First-principles data

MoWP₂Sb₂ in Cm, -1.2% biaxial strain in the (001) plane | r2SCAN | volume 17.7 Å³ per atom